chalcopyrite CdSiAs2 (space group I-42d) was studied in G₀W₀@r2SCAN (with r2SCAN's spin-orbit coupling added), where its calculated G0W0+SOC direct band gap equals 1.45 eV and its calculated ΔE$_{g}$ (direct minus fundamental, SOC-corrected G0W0) equals 0.00 eV.
Mg$_{6}$AsPN$_{2}$ (space group Imm2) was studied in G₀W₀@r2SCAN (with r2SCAN's spin-orbit coupling added), where its calculated G0W0+SOC direct band gap equals 2.72 eV and its calculated ΔE$_{g}$ (direct minus fundamental, SOC-corrected G0W0) equals 0.00 eV.
Ca2MgSnTe4 (space group R-3m) was studied in G₀W₀@r2SCAN (with r2SCAN's spin-orbit coupling added), where its calculated G0W0+SOC direct band gap equals 2.01 eV and its calculated ΔE$_{g}$ (direct minus fundamental, SOC-corrected G0W0) equals 0.00 eV.
Within G₀W₀@r2SCAN (with r2SCAN's spin-orbit coupling added), GeSi$_{3}$ (space group P$\bar{4}$m2) is found to have a calculated G0W0+SOC direct band gap of 1.31 eV and a calculated ΔE$_{g}$ (direct minus fundamental, SOC-corrected G0W0) of 0.28 eV.
BiO2 (space group P21) was studied in G₀W₀@r2SCAN (with r2SCAN's spin-orbit coupling added), where its calculated G0W0+SOC direct band gap equals 1.99 eV and its calculated ΔE$_{g}$ (direct minus fundamental, SOC-corrected G0W0) equals 0.12 eV.
AgAu$_{2}$ScGa$_{2}$O$_{6}$ (space group C2/m) was studied in G₀W₀@r2SCAN (with r2SCAN's spin-orbit coupling added), where its calculated G0W0+SOC direct band gap equals 2.18 eV and its calculated ΔE$_{g}$ (direct minus fundamental, SOC-corrected G0W0) equals 0.00 eV.
Within G₀W₀@r2SCAN (with r2SCAN's spin-orbit coupling added), As$_{2}$S$_{3}$ (space group Pmn2$_{1}$) is found to have a calculated G0W0+SOC direct band gap of 3.34 eV and a calculated ΔE$_{g}$ (direct minus fundamental, SOC-corrected G0W0) of 0.12 eV.
Within G₀W₀@r2SCAN (with r2SCAN's spin-orbit coupling added), AgZn2AlTe4 (space group I-42m) is found to have a calculated G0W0+SOC direct band gap of 2.12 eV and a calculated ΔE$_{g}$ (direct minus fundamental, SOC-corrected G0W0) of 0.00 eV.
K$_{2}$PbSnBr$_{2}$Cl$_{4}$ (space group P2$_{1}$/m) was studied in G₀W₀@r2SCAN (with r2SCAN's spin-orbit coupling added), where its calculated G0W0+SOC direct band gap equals 4.52 eV and its calculated ΔE$_{g}$ (direct minus fundamental, SOC-corrected G0W0) equals 0.17 eV.
Within G₀W₀@r2SCAN (with r2SCAN's spin-orbit coupling added), Mg$_{3}$Be$_{4}$Te$_{7}$ (space group P2$_{1}$) is found to have a calculated G0W0+SOC direct band gap of 3.78 eV and a calculated ΔE$_{g}$ (direct minus fundamental, SOC-corrected G0W0) of 0.18 eV.
Within G₀W₀@r2SCAN (with r2SCAN's spin-orbit coupling added), MoTeSe (space group P6$_{3}$mc) is found to have a calculated G0W0+SOC direct band gap of 1.46 eV and a calculated ΔE$_{g}$ (direct minus fundamental, SOC-corrected G0W0) of 0.44 eV.
Within G₀W₀@r2SCAN (with r2SCAN's spin-orbit coupling added), β-NaFeO2-type ZnGeN$_{2}$ is found to have a calculated G0W0+SOC direct band gap of 3.40 eV and a calculated ΔE$_{g}$ (direct minus fundamental, SOC-corrected G0W0) of 0.00 eV.
Within G₀W₀@r2SCAN (with r2SCAN's spin-orbit coupling added), Zn$_{3}$Sn(CN$_{2}$)$_{4}$ (space group C2) is found to have a calculated G0W0+SOC direct band gap of 4.59 eV and a calculated ΔE$_{g}$ (direct minus fundamental, SOC-corrected G0W0) of 0.24 eV.
Within G₀W₀@r2SCAN (with r2SCAN's spin-orbit coupling added), Pb2V2O7 (space group C2/m) is found to have a calculated G0W0+SOC direct band gap of 3.98 eV and a calculated ΔE$_{g}$ (direct minus fundamental, SOC-corrected G0W0) of 0.08 eV.
Within G₀W₀@r2SCAN (with r2SCAN's spin-orbit coupling added), ZnBeTe2 (space group I-42d) is found to have a calculated G0W0+SOC direct band gap of 2.94 eV and a calculated ΔE$_{g}$ (direct minus fundamental, SOC-corrected G0W0) of 0.05 eV.
Sc$_{4}$O$_{4}$(OH)$_{2}$S (space group R$\bar{3}$m) was studied in G₀W₀@r2SCAN, where its calculated G0W0+SOC direct band gap equals 4.70 eV and its calculated ΔE$_{g}$ (direct minus fundamental, SOC-corrected G0W0) equals 0.51 eV.
TlAl$_{3}$(BO$_{3}$)$_{4}$ (space group R32) was studied in G₀W₀@r2SCAN (with r2SCAN's spin-orbit coupling added), where its calculated G0W0+SOC direct band gap equals 4.44 eV and its calculated ΔE$_{g}$ (direct minus fundamental, SOC-corrected G0W0) equals 0.13 eV.
Within G₀W₀@r2SCAN (with r2SCAN's spin-orbit coupling added), BeTe (space group F-43m) is found to have a calculated G0W0+SOC direct band gap of 4.74 eV and a calculated ΔE$_{g}$ (direct minus fundamental, SOC-corrected G0W0) of 1.80 eV.
Within G₀W₀@r2SCAN (with r2SCAN's spin-orbit coupling added), HfGeO$_{4}$ (space group I4$_{1}$/a) is found to have a calculated G0W0+SOC direct band gap of 7.03 eV and a calculated ΔE$_{g}$ (direct minus fundamental, SOC-corrected G0W0) of 0.14 eV.
cristobalite-like GeSe$_{2}$ (space group I$\bar{4}$2d) was studied in G₀W₀@r2SCAN (with r2SCAN's spin-orbit coupling added), where its calculated G0W0+SOC direct band gap equals 2.93 eV and its calculated ΔE$_{g}$ (direct minus fundamental, SOC-corrected G0W0) equals 0.21 eV.
Within G₀W₀@r2SCAN (with r2SCAN's spin-orbit coupling added), MoO$_{3}$ (space group R3c) is found to have a calculated G0W0+SOC direct band gap of 4.00 eV and a calculated ΔE$_{g}$ (direct minus fundamental, SOC-corrected G0W0) of 0.13 eV.
Within G₀W₀@r2SCAN (with r2SCAN's spin-orbit coupling added), Ba5SrPb2Ti3SnO18 (space group P1) is found to have a calculated G0W0+SOC direct band gap of 2.35 eV and a calculated ΔE$_{g}$ (direct minus fundamental, SOC-corrected G0W0) of 0.02 eV.
Al2Ge5O13 (space group P-1) was studied in G₀W₀@r2SCAN (with r2SCAN's spin-orbit coupling added), where its calculated G0W0+SOC direct band gap equals 5.73 eV.
famatinite InGa$_{3}$As$_{4}$ was studied in G₀W₀@r2SCAN (with r2SCAN's spin-orbit coupling added), where its calculated G0W0+SOC direct band gap equals 1.01 eV and its calculated ΔE$_{g}$ (direct minus fundamental, SOC-corrected G0W0) equals 0.00 eV.
Within G₀W₀@r2SCAN (with r2SCAN's spin-orbit coupling added), Na$_{2}$Ba$_{3}$HgPo$_{2}$Te$_{2}$ (space group R$\bar{3}$m) is found to have a calculated G0W0+SOC direct band gap of 2.17 eV and a calculated ΔE$_{g}$ (direct minus fundamental, SOC-corrected G0W0) of 0.31 eV.
WTeSe (space group P$\bar{6}$m2) was studied in G₀W₀@r2SCAN (with r2SCAN's spin-orbit coupling added), where its calculated G0W0+SOC direct band gap equals 0.62 eV and its calculated ΔE$_{g}$ (direct minus fundamental, SOC-corrected G0W0) equals 0.00 eV.
LaCdAsTe (space group P$\bar{3}$m1) was studied in G₀W₀@r2SCAN (with r2SCAN's spin-orbit coupling added), where its calculated G0W0+SOC direct band gap equals 0.68 eV and its calculated ΔE$_{g}$ (direct minus fundamental, SOC-corrected G0W0) equals 0.02 eV.
Within G₀W₀@r2SCAN (with r2SCAN's spin-orbit coupling added), MgTe$_{2}$ (space group Pnnm) is found to have a calculated G0W0+SOC direct band gap of 1.80 eV and a calculated ΔE$_{g}$ (direct minus fundamental, SOC-corrected G0W0) of 0.01 eV.
Be2TeSe (space group I-42d) was studied in G₀W₀@r2SCAN (with r2SCAN's spin-orbit coupling added), where its calculated G0W0+SOC direct band gap equals 3.42 eV and its calculated ΔE$_{g}$ (direct minus fundamental, SOC-corrected G0W0) equals 0.00 eV.
LiGeO$_{2}$F (space group C2/m) was studied in G₀W₀@r2SCAN (with r2SCAN's spin-orbit coupling added), where its calculated G0W0+SOC direct band gap equals 7.68 eV and its calculated ΔE$_{g}$ (direct minus fundamental, SOC-corrected G0W0) equals 0.27 eV.
Within G₀W₀@r2SCAN (with r2SCAN's spin-orbit coupling added), ZnGeO$_{3}$ (space group P3$_{1}$12) is found to have a calculated G0W0+SOC direct band gap of 4.77 eV and a calculated ΔE$_{g}$ (direct minus fundamental, SOC-corrected G0W0) of 0.08 eV.
Within G₀W₀@r2SCAN (with r2SCAN's spin-orbit coupling added), Ac$_{6}$Sb$_{5}$F$_{3}$ (space group P2/c) is found to have a calculated G0W0+SOC direct band gap of 0.21 eV and a calculated ΔE$_{g}$ (direct minus fundamental, SOC-corrected G0W0) of 0.04 eV.